Computed values

compound  symmetry  theory  electronic DOS in a window of about ±0.2 eV centered on the Fermi energy [states/eV per atom]
Al2Pd3  I4/mmm  LAK  0.300